Task: estimate the r2SCAN+rVV10 result for a surface Al atom (bonded to 2 O, and to F and C of the adsorbate; 0.1 Å above the adsorbate-free surface's top heavy atom) beside reacted CF2 (split into CF (on Al and O) and F (on Al)) on bare, unpassivated amorphous Al$_{2}$O$_{3}$ (coverage 0.90 × 10¹⁴ cm⁻²) (remark: one small patch, and a learned potential made the glass; other products may be lower).
Answer: minimum bond distance r$_{min}$(Al–O) 1.70 angstrom, max. Al-O bond distance 1.80 angstrom, substrate–adsorbate bond distance d(Al–F) 1.66 angstrom and substrate–adsorbate bond distance d(Al–C) 2.04 angstrom